Within PBE, neutral antisite Zr on the Si sublattice (site 1 of 2) in ZrHfSi₂O₈ (I4̄m2) (36-atom cell) is found to have a mean outward shift of the defect site's first shell of neighbours of 0.243 Å and a largest shift of a host atom of 0.267 Å.
Within PBEsol, SnSi₂Ge₃ (Cmc2₁) is found to have a mean distance from Sn to its 4 nearest neighbours of 2.636 Å.
A substitutional Mg impurity at the Li site in Hg₃Li (P6₃/mmc) (under +1.2% of biaxial strain in the (0001) plane, 16.7% Mg) was studied in PBE+rVV10L, where its density of states within about 0.4 eV of the Fermi level equals 0.283 states/eV per atom.
Neutral antisite Ge on the Si sublattice (site 2 of 2) in GeSi₃O₈ (P2/m) (72-atom cell, from the pure elements) was studied in MACE-MPA-0 (machine-learned potential), where its formation energy equals 2.96 eV.
SnGe (P63mc) was studied in PET-OMat-S (machine-learned potential), where its formation energy equals 0.03 eV per atom.
The (11-20) surface of Ga3SbAs2 (P3m1) (8.4 Å film) was studied in PET-OMat-S+D3(BJ) (machine-learned potential), where its surface energy equals 0.69 J/m².
The (100) surface of SnSiO₄ (P4̄2₁m) (8.9 Å film) was studied in PBEsol, where its electron affinity equals 5.75 eV.
Within PET-MAD-S 1.6 (machine-learned potential), a neutral Hf monovacancy in NbHfCN (R3m) (28-atom cell, from the pure elements) is found to have a formation energy of 4.31 eV.
Within PBEsol, Cu₃Ba₂LuO₆ (P4/mmm) is found to have a formation energy of -1.94 eV per atom.
Within PBE+D3, neutral O at an interstitial site in Se (P3₁21) (27-atom cell) is found to have a theoretical widest gap near the Fermi level of 0.423 eV and a theoretical gap between filled and empty levels of 0.423 eV. When undoped Se (P3121) is measured, the band gap is 1.85 eV (300 K).
Sn substituting for Al in La3AlC (Pm-3m) (1 in 8) was studied in r2SCAN (remark: doubtful: it includes the strain energy of another functional's geometry), where its substitution energy equals -1.77 eV.
Within PBE, Y₃C₂Br (P3̄m1) (remark: doubtful: the gap is so narrow that the bands may be crossed or inverted) is found to have a theoretical smallest direct gap of 0.120 eV.
Within r2SCAN, the (100) surface of Al₄Ba (I4/mmm) (6.9 Å film) is found to have a theoretical band gap of 0.00 eV.
Within PBEsol, Ga₂InAlP₃As (Pm) is found to have a volume of 22.1 Å³ per atom.
BaSrSbVO₆ (Pm) was studied in PET-OMat-S (machine-learned potential) (remark: doubtful: it relaxed to a cell whose proportions differ from the given one's by over 8%), where its volume equals 17.2 Å³ per atom.
Within PBE, Al₄GeO₈ (C2/m) is found to have a theoretical smallest direct gap of 3.756 eV.